| Crystal | Space group | Case | Method | Remark | Result |
|---|---|---|---|---|---|
| Au | Im-3m | substitutional scandium impurity, 1/32 substitution | DFT (r2SCAN) | - | electronic DOS in a window of about ±0.4 eV centered on the Fermi energy 0.260 states/eV per atom |
| GaAgOS | P21/c | - | HLE16 | - | calculated lowest direct bandgap 1.786 eV |
| Mg4Co | Pm-3m | - | DFT (r2SCAN) | - | formation energy per atom 0.41 eV/atom |
| Cu2CaSrP2 | P-3m1 | neutral calcium vacancy, 24-atom supercell | DFT (r2SCAN) | - | electronic DOS in a window of about ±0.4 eV centered on the Fermi energy 0.208 states/eV per atom |
| ordered Hg0.6Zn0.4Te | R3m | - | DFT (PBEsol) | - | GH 16.71 GPa; Young's modulus E in the Hill approximation 44.53 GPa; C11 69.09 GPa; C12 32.30 GPa; C13 29.55 GPa; C33 78.58 GPa |
| HgCa | - | (110) surface slab, approx. thickness 10 Å, Cd instead of the outermost Hg | WC | - | electronic DOS in a window of about ±0.2 eV centered on the Fermi energy 0.767 states/eV per atom |
| NiCo2Ge2 | Pmma | Au substituting for Co (10-fold site), 1 in 12 | WC | - | electronic DOS in a window of about ±0.4 eV centered on the Fermi energy 0.708 states/eV per atom |
| Sn2Au2CaSr | P-3m1 | europium dopant on a strontium site, 1/6 substitution | DFT (PBEsol) | - | unit-cell parameter a 4.774 Å; c lattice constant 7.442 Å; average of the 14 shortest interatomic distances from the doping site 3.500 Å; relative change in volume per atom -0.747 % |
| tetragonal TiZn2O4 | - | phosphorus dopant on a zinc site (4-fold site), 1/8 substitution | PBEsol+U | - | net μ_spin per cell 1 μ_B; maximum local spin moment 0.452 μ_B |
| In4S2Se3Te | - | neutral Se vacancy (site 2 of 3) in a sheet, 20-atom cell | DFT (PBEsol) | doubtful | electron affinity (EA) 5.26 eV |
| LaY14Zr | P4/mmm | neutral Zr interstitial, 32-atom cell, from the pure elements | hybrid DFT (HSE06) | doubtful: it includes the strain energy of another functional's geometry | formation enthalpy 1.84 eV |
| Ni3Au2In2 | R-3m | (0001) surface, 6.7 Å film | hybrid DFT (HSE06) | - | calculated electronic band gap 0.00 eV |
| MgTiIrGa | F-43m | (110) surface, 19.7 Å film | r2SCAN+D3(BJ)+SOC | - | work function 4.01 eV |
| YHfIr2 | P4/mmm | - | DFT (PBEsol) | - | C13 144.7 GPa; C33 258.2 GPa; C44 63.11 GPa; Poisson's ratio (Hill) 0.350; vL (polycrystal) 4.090 km/s; polycrystalline transverse sound velocity 1.963 km/s |
| Cu2InAlS4 | Fmm2 | - | PBEsol+D3(BJ) | - | calculated electronic band gap 0.51 eV |
| RhGaO4 | I41md | (110) surface, 11.2 Å film | DFT (r2SCAN) | - | γ_surf 1.49 J m⁻² |